{"compound": "monoclinic HfO2", "system": "point defect Re_Hf, charge +2, spin 1/2, about C1 symmetry, nucleus: Hf with 7 O at 2.03 to 2.24 Å, 3.43 Å from the atom with the most spin", "method": "PBEsol on HSE06 geometries", "remark": "hardly checked against measurements for such a metal; the isotropic part lacks core polarization", "A_iso(¹⁷⁷Hf) [MHz]": 27.3, "¹⁷⁷Hf anisotropic hyperfine parameter b (A∥ = a + 2b) [MHz]": 1.90}